At the r2SCAN+rVV10 level, delta1-molybdenum mononitride (remark: doubtful: it includes the strain energy of another functional's geometry) shows a relative energy E_rel (reference: P63mc structure) of 95.17 meV/atom.

According to DFT (PBE), zincblende silicon carbide has a relative energy E_rel (reference: P63mc structure) of 0.51 meV/atom.

At the DFT (PBE) level, zinc-blende ZnS [F-43m] shows a relative energy E_rel (reference: P63mc structure) of -1.59 meV/atom.

According to vdW-DF-cx, rock-salt GaN [Fm-3m] (remark: doubtful: it includes the strain energy of another functional's geometry) has a relative energy E_rel (reference: P63mc structure) of 146.1 meV/atom.